DFT results

Compound, Space group, Case, Theory, Remark, K_0 [GPa], lab value
Cd2GaZr, I4/mmm, -, PET-OMAD-S (machine-learned potential), -, 87, -
NbNiSi3Ti, Amm2, -, MACE-MPA-0 (machine-learned potential), -, 161, -
Co2MnNi9, P4/mmm, at 4 gigapascals, r2SCAN meta-GGA, -, 222, -
HfRu6Sn, P4/mmm, -, PET-OMat-S (machine-learned potential), -, 219, -
VIr4Pd3, I4/mmm, -, r2SCAN meta-GGA, -, 279, -
HfPdCuIn, F-43m, -, DFT (PBEsol), -, 152, -
CdFeTl5, Ama2, -, SevenNet-l3i5 (machine-learned potential), doubtful: it relaxed to a cell whose proportions differ from the given one's by over 8%, 23, -
ScInN2, R-3m, -, PET-MAD-S 1.6 (machine-learned potential), -, 194, -
In3AlB8, P6/mmm, -, PET-MAD-S 1.6 (machine-learned potential), -, 152, -
Ba2GaNbO6, P4/mmm, -, DFT (PBEsol), -, 160, -
Co2Sc2Zr3, C2/m, -, DFT (PBEsol), -, 100, -
CoCuH6K2, P-3m1, -, DFT (PBEsol), -, 30, -
GeHgTe, P3m1, -, rVV10, -, 22, -
AsBr2Ca3Cl, P4/mmm, -, r2SCAN meta-GGA, -, 39, -
AgGe2Sc, P4/nmm, -, DFT (PBEsol), -, 95, -
Se5Te3W4, Cm, -, PET-MAD-S 1.6+D3(BJ) (machine-learned potential), -, 41, -
NiAs-type zirconium monotelluride, -, -, DFT (PBEsol), -, 105, -
fcc copper, -, -, MACE-MPA-0 (machine-learned potential), -, 131, bulk modulus 140 GPa (fcc)
Cd4MnRh2, P4/mmm, -, DFT (PBEsol), -, 112, -
HfCr4Zn3, P4/mmm, on the lattice of HfCr4Al3, PET-OMat-S (machine-learned potential), -, 113, -
HfNiPt2, I4/mmm, -, PET-OMat-S (machine-learned potential), -, 210, -
NbV3Ge8, Immm, -, PET-OMat-S (machine-learned potential), -, 133, -
SiGe, P63mc, -, MACE-MPA-0 (machine-learned potential), -, 76, -
Au2Ga2Ni3, R-3m, -, HSE06 hybrid DFT, -, 139, -